First-principles data

Crystal  Case  Theory  Highest harmonic wavenumber [cm-1]
aqueous [Bi(HO2)(OH)(H2O)3]⁺ ion  roughly square pyramidal, singlet, ligand bound by 1 O, protonated at O; ligand, in any protonation state: peroxide  B3LYP-D4/C-PCM with no outer waters  3828
[Zn(C4H4O4)(H2O)5] in water  octahedral, singlet, ligand bound by 1 carboxyl O; ligand, in any protonation state: succinate  B3LYP-D4/C-PCM with no outer waters  3826
[MoOF3(H2O)2] in water  distorted octahedral, S = 1/2  B3LYP-D4/C-PCM with no outer waters  3828
[CrO2(O2)(OH)]⁻ in aqueous solution  roughly trigonal bipyramidal, singlet, ligand bound by 2 O; ligand, in any protonation state: peroxide  B3LYP-D4/C-PCM with no outer waters  3779